Relaxed structures from a DFT study of the aqueous equilibrium [TiO(H2O)5]²⁺ + C7H6O3 ⇌ [Ti(C7H5O3)(OH)(H2O)3]²⁺ + 2 H2O; ligand, in any protonation state: salicylate

They can include metastable forms and fragments. Learned potentials proposed many of the starting structures.

A dissolved species (7 C, 12 H, 7 O and 1 Ti atoms, charge +2, singlet), relaxed in B3LYP-D4 in a continuum of water:
27
pbc="F F F"
Ti 0.518 1.715 0.42
O -0.725 0.487 0.899
C -1.117 -0.746 0.552
C -2.275 -1.273 1.136
C -2.701 -2.554 0.793
C -1.982 -3.327 -0.131
C -0.83 -2.811 -0.713
C -0.379 -1.517 -0.385
C 0.832 -0.971 -0.988
O 1.283 0.172 -0.752
O 1.468 -1.753 -1.827
H -2.825 -0.662 1.854
H -3.607 -2.957 1.252
H -2.324 -4.33 -0.394
H -0.265 -3.406 -1.432
O 0.213 3.108 1.457
O -0.687 2.229 -1.179
O 1.989 1.056 1.718
O 1.978 2.751 -0.662
H 2.443 3.502 -0.256
H 2.479 1.704 2.253
H 0.617 3.909 1.83
H -0.338 2.779 -1.901
H 2.62 0.37 1.438
H 2.616 2.276 -1.222
H 2.26 -1.303 -2.183
H -1.261 1.551 -1.578

A dissolved species (7 C, 14 H, 8 O and 1 Ti atoms, charge +2, singlet), relaxed in B3LYP-D4 in a continuum of water:
30
pbc="F F F"
Ti -0.438 1.638 1.935
O 1.923 -1.146 -2.621
C 1.089 -2.033 -2.027
C 0.908 -3.326 -2.525
C 0.041 -4.2 -1.874
C -0.656 -3.802 -0.721
C -0.478 -2.52 -0.225
C 0.394 -1.612 -0.865
C 0.552 -0.274 -0.304
O -0.063 0.066 0.734
O 1.343 0.61 -0.861
H 1.453 -3.631 -3.421
H -0.094 -5.209 -2.271
H -1.332 -4.497 -0.219
H -1.008 -2.191 0.669
O -0.681 3.572 2.631
O 1.591 2.154 1.633
O -0.809 2.778 -0.201
O -0.361 0.957 3.4
O -2.464 1.386 1.634
H -0.852 3.747 -0.208
H 2.363 -1.505 -3.411
H 1.919 2.098 0.717
H -3.092 1.244 2.363
H -2.929 1.851 0.917
H -0.972 3.751 3.541
H -0.119 2.548 -0.845
H 1.927 2.984 2.012
H -0.945 4.326 2.076
H 1.79 0.235 -1.663

A dissolved species (7 C, 14 H, 8 O and 1 Ti atoms, charge +2, singlet), relaxed in B3LYP-D4 in a continuum of water:
30
pbc="F F F"
Ti 0.234 1.875 0.512
O -0.854 -2.62 1.487
C -0.931 -2.777 0.153
C -1.275 -4.046 -0.338
C -1.373 -4.26 -1.709
C -1.131 -3.222 -2.629
C -0.787 -1.967 -2.157
C -0.682 -1.723 -0.768
C -0.323 -0.402 -0.304
O -0.203 -0.109 0.945
O -0.097 0.597 -1.071
H -1.461 -4.851 0.375
H -1.644 -5.254 -2.073
H -1.212 -3.406 -3.702
H -0.591 -1.145 -2.848
O 0.773 2.903 -1.22
O -1.379 2.512 0.662
O 0.43 1.645 2.603
O 0.978 3.775 1.153
O 2.272 1.301 0.532
H -0.61 -1.696 1.704
H 1.32 3.704 -1.147
H 1.056 2.405 -2.006
H -2.034 2.977 1.208
H 0.486 0.73 2.929
H 1.081 2.169 3.101
H 1.892 3.817 1.486
H 0.423 4.251 1.796
H 2.921 1.754 -0.032
H 2.722 1.061 1.359

A dissolved species (7 C, 12 H, 7 O and 1 Ti atoms, charge +2, singlet), relaxed in B3LYP-D4 in a continuum of water:
27
pbc="F F F"
Ti 1.037 -0.861 -0.69
O -0.609 -0.207 -0.548
C -1.263 0.638 0.28
C -2.623 0.877 0.058
C -3.307 1.748 0.906
C -2.641 2.378 1.966
C -1.285 2.133 2.18
C -0.572 1.259 1.345
C 0.872 1.018 1.605
O 1.495 0.163 0.787
O 1.488 1.555 2.511
H -3.12 0.377 -0.774
H -4.37 1.938 0.737
H -3.181 3.059 2.626
H -0.759 2.618 3.003
O 3.018 -1.501 -0.631
O 0.794 -2.097 -2.349
O 0.551 -2.547 0.346
O 1.599 0.509 -2.087
H -0.373 -2.844 0.429
H 3.681 -1.215 0.02
H 0.632 -3.054 -2.309
H 2.391 0.383 -2.64
H 0.937 0.994 -2.611
H 1.048 -1.864 -3.258
H 1.126 -3.334 0.349
H 3.436 -2.124 -1.25

A dissolved species with 12 outer waters (7 C, 36 H, 19 O and 1 Ti atoms, charge +2, singlet), relaxed in B3LYP-D4 in a continuum of water:
63
pbc="F F F"
Ti 0.045 -0.335 0.583
O -1.094 -1.648 1.227
C -1.486 -2.876 0.882
C -2.496 -3.495 1.639
C -2.926 -4.779 1.32
C -2.36 -5.48 0.242
C -1.359 -4.882 -0.511
C -0.909 -3.58 -0.211
C 0.144 -2.956 -1.012
O 0.512 -1.771 -0.839
O 0.712 -3.672 -1.939
H -2.928 -2.945 2.477
H -3.713 -5.244 1.919
H -2.703 -6.487 -0.002
H -0.909 -5.414 -1.35
O -0.128 0.973 1.727
O -1.368 0.338 -0.717
O 1.711 -1.144 1.504
O 1.412 0.693 -0.64
H 1.425 1.686 -0.526
H 2.048 -0.725 2.344
H 0.219 1.886 2.019
H -1.388 1.331 -0.868
H 2.488 -1.299 0.906
H 1.325 0.513 -1.619
H 1.485 -3.131 -2.377
H -1.434 -0.108 -1.613
O 1.257 3.323 -0.277
H 1.913 3.951 -0.613
H 1.204 3.448 0.707
O -1.446 -0.76 -3.121
H -1.567 -1.722 -3.146
H -2.136 -0.376 -3.723
O 0.809 3.284 2.358
H 0.102 3.885 2.712
H 1.511 3.171 3.05
O -1.347 2.963 -0.972
H -1.596 3.33 -1.834
H -0.403 3.218 -0.822
O 3.588 -1.201 -0.457
H 4.528 -1.053 -0.265
H 3.216 -0.32 -0.652
O 1.161 0.05 -3.232
H 0.213 -0.222 -3.316
H 1.312 0.723 -3.913
O 2.63 -2.283 -2.913
H 2.165 -1.452 -3.17
H 3.112 -2.023 -2.097
O 2.727 2.695 4.171
H 3.616 3.002 3.938
H 2.755 1.718 4.061
O -1.31 4.771 3.116
H -1.228 5.72 2.937
H -1.933 4.428 2.425
O 2.581 -0.092 3.814
H 1.958 -0.388 4.499
H 3.423 -0.515 4.052
O -3.319 0.324 -4.746
H -2.931 0.875 -5.445
H -3.925 0.919 -4.277
O -2.905 3.61 1.231
H -3.674 4.122 0.937
H -2.386 3.427 0.414

A dissolved species with 12 outer waters (7 C, 36 H, 19 O and 1 Ti atoms, charge +2, singlet), relaxed in B3LYP-D4 in a continuum of water:
63
pbc="F F F"
Ti -0.827 -0.398 0.8
O -1.828 -1.939 0.91
C -1.904 -3.138 0.327
C -2.97 -3.987 0.668
C -3.078 -5.243 0.08
C -2.126 -5.684 -0.854
C -1.064 -4.855 -1.192
C -0.937 -3.575 -0.616
C 0.188 -2.708 -0.968
O 0.296 -1.531 -0.552
O 1.11 -3.201 -1.745
H -3.703 -3.636 1.397
H -3.914 -5.892 0.353
H -2.218 -6.671 -1.31
H -0.317 -5.186 -1.913
O -1.672 0.719 1.878
O -1.749 0.284 -0.866
O 0.59 -1.011 2.182
O 0.614 1.048 0.356
H 1.163 1.295 1.146
H 0.985 -0.232 2.645
H -1.653 1.725 1.898
H -1.444 -0.053 -1.765
H 1.381 -1.497 1.783
H 1.224 0.982 -0.43
H 1.905 -2.542 -1.792
H -1.785 1.291 -0.942
O 2.187 1.035 -1.8
H 2.916 1.665 -1.693
H 1.527 1.489 -2.384
O 5.347 -2.102 -2.982
H 5.362 -1.709 -3.869
H 6.149 -1.764 -2.554
O 0.111 2.229 -3.081
H 0.191 2.926 -3.749
H -0.463 2.593 -2.365
O 3.062 -1.572 -1.588
H 3.894 -1.727 -2.101
H 2.775 -0.645 -1.762
O 0.554 3.728 3.484
H 1.1 4.524 3.389
H 0.206 3.747 4.414
O -1.644 2.894 -1.038
H -1.5 3.176 -0.107
H -2.475 3.338 -1.34
O -0.423 3.738 6.021
H -0.236 2.907 6.486
H -1.391 3.81 6.033
O -1.49 3.345 1.74
H -2.257 3.847 2.055
H -0.743 3.582 2.35
O -0.933 -0.309 -3.301
H -0.201 -0.944 -3.326
H -0.51 0.576 -3.407
O 2.71 -2.2 1.151
H 2.908 -1.934 0.223
H 3.514 -2 1.654
O -3.957 4.081 -1.891
H -3.814 4.752 -2.577
H -4.557 3.438 -2.303
O 1.745 1.406 2.753
H 1.368 2.256 3.098
H 2.703 1.454 2.891

A dissolved species with 12 outer waters (7 C, 38 H, 20 O and 1 Ti atoms, charge +2, singlet), relaxed in B3LYP-D4 in a continuum of water:
66
pbc="F F F"
Ti -0.288 -0.134 1.967
O 0.075 -3.196 -3.093
C 0.062 -4.079 -2.077
C 0.079 -5.465 -2.291
C 0.063 -6.333 -1.204
C 0.03 -5.847 0.115
C 0.013 -4.479 0.334
C 0.03 -3.574 -0.75
C 0.01 -2.139 -0.471
O -0.016 -1.707 0.698
O 0.019 -1.28 -1.468
H 0.105 -5.844 -3.314
H 0.077 -7.411 -1.385
H 0.017 -6.541 0.958
H -0.012 -4.077 1.348
O -0.655 1.778 2.653
O 1.496 0.604 1.293
O -1.206 0.962 -0.149
O 0.194 -0.773 3.385
O -2.248 -0.658 2.148
H -0.966 1.917 -0.103
H 0.107 -3.601 -4.021
H 1.72 0.754 0.324
H -2.635 -0.69 3.079
H -2.93 -0.255 1.545
H -1.409 1.928 3.299
H -0.758 0.578 -0.92
H 1.921 1.304 1.859
H -0.701 2.499 1.961
H 0.033 -1.772 -2.341
O -3.151 -0.532 4.596
H -4.09 -0.748 4.704
H -3.101 0.454 4.63
O -2.756 2.14 4.204
H -3.433 2.41 3.523
H -2.737 2.846 4.869
O 4.772 0.429 -1.931
H 4.879 -0.32 -2.537
H 3.818 0.426 -1.681
O 2.163 3.217 -2.408
H 1.596 3.494 -3.143
H 3.092 3.188 -2.762
O 4.761 2.918 -3.101
H 4.856 1.995 -2.755
H 4.963 2.86 -4.047
O -0.643 3.488 0.63
H -1.273 4.22 0.554
H 0.261 3.861 0.433
O 2.111 0.769 -1.242
H 1.985 1.633 -1.71
H 1.463 0.147 -1.616
O 1.808 4.379 0.045
H 1.985 3.999 -0.851
H 2.453 3.955 0.631
O 0.172 -4.156 -5.504
H -0.659 -4.017 -5.987
H 0.849 -3.709 -6.039
O -4.506 2.662 2.233
H -4.388 3.528 1.813
H -4.291 2.002 1.532
O -3.801 0.683 0.445
H -2.945 0.845 -0.025
H -4.4 0.268 -0.194
O 2.196 2.4 3.122
H 2.518 3.286 2.895
H 1.242 2.512 3.293

A dissolved species with 12 outer waters (7 C, 38 H, 20 O and 1 Ti atoms, charge +2, singlet), relaxed in B3LYP-D4 in a continuum of water:
66
pbc="F F F"
Ti 1.044 0.09 1.5
O 2.196 -2.574 -3.529
C 1.049 -2.97 -2.949
C 0.08 -3.713 -3.639
C -1.091 -4.093 -2.99
C -1.325 -3.745 -1.649
C -0.374 -3.006 -0.962
C 0.824 -2.608 -1.594
C 1.786 -1.806 -0.845
O 1.573 -1.466 0.344
O 2.907 -1.421 -1.395
H 0.26 -3.986 -4.68
H -1.837 -4.674 -3.538
H -2.244 -4.059 -1.151
H -0.536 -2.72 0.076
O 0.508 1.989 2.036
O 2.99 0.759 1.44
O 0.969 1.125 -0.829
O 1.078 -0.564 3.002
O -0.916 -0.306 1.133
H 0.542 2.006 -0.711
H 2.313 -2.863 -4.492
H 3.35 1.135 0.597
H -1.463 -0.469 1.938
H -1.507 -0.065 0.344
H -0.177 2.059 2.777
H 1.902 1.323 -1.063
H 3.285 1.328 2.218
H 0.223 2.609 1.308
H 2.953 -1.754 -2.335
O 3.698 1.63 -1.014
H 4.277 1.033 -1.514
H 4.053 2.522 -1.156
O 1.452 1.279 5.087
H 0.663 1.839 4.985
H 1.295 0.55 4.449
O -4.386 -1.64 -1.136
H -5.06 -1.603 -0.439
H -3.989 -2.521 -1.045
O -1.296 2.084 3.927
H -1.556 1.137 3.973
H -2.074 2.532 3.522
O -0.293 3.408 -0.06
H -0.073 4.336 -0.227
H -1.288 3.317 -0.125
O 2.582 -3.317 -5.992
H 1.994 -2.87 -6.623
H 3.48 -3.103 -6.294
O -2.903 2.91 -0.148
H -3.166 2.944 0.797
H -2.846 1.954 -0.383
O -0.602 0.166 -2.864
H 0.068 0.486 -2.212
H -0.679 0.88 -3.515
O -1.729 -0.658 3.687
H -0.818 -0.964 3.853
H -2.315 -1.297 4.121
O 3.612 2.14 3.592
H 3.581 3.099 3.449
H 2.84 1.939 4.18
O -2.446 0.276 -0.863
H -1.878 0.221 -1.673
H -3.152 -0.408 -0.965
O -3.481 3.206 2.602
H -3.618 4.151 2.78
H -4.307 2.781 2.883
